First-principles data

Compound & Symmetry & System & Functional & Result & measured \\
\hline
La2NiSi & R3m & - & r²SCAN & electron occupation of the 5d subshell per lanthanum atom 2.1; occupied La 5d band centre relative to E$_{F}$ -1.76 eV; electron occupation of the 4f subshell per lanthanum atom 0.2; occupied La 4f band centre relative to E$_{F}$ -1.43 eV; electron occupation of the 3d subshell per nickel atom 8.8; occupied Ni 3d band centre relative to E$_{F}$ -2.12 eV & - \\
Si–Si$_{0.125}$Ge$_{0.84375}$Sn$_{0.03125}$ heterointerface on Si(110) & - & - & HSE06 + spin-orbit coupling & ΔE$_{v}$ (Si relative to Si$_{0.125}$Ge$_{0.84375}$Sn$_{0.03125}$) -1.018 eV; calculated energy gap of Si 1.123 eV; calculated energy gap of Si$_{0.125}$Ge$_{0.84375}$Sn$_{0.03125}$ 0.123 eV & - \\
AuCu$_{2}$Y$_{4}$Zn & R$\bar{3}$m & Au-197 Mossbauer data & r²SCAN & gold quadrupole splitting Δ 0.08 mm/s; EFG tensor eigenvalue V$_{zz}$ for Au 0.73 ×10²¹ V/m²; asymmetry parameter η of the Au EFG tensor 0.00 & - \\
hcp dysprosium & P6$_{3}$/mmc & - & HSEsol & length of lattice vector a 3.574 Å; unit-cell edge length c 5.701 Å & a = 3.592, c = 5.655 Å \\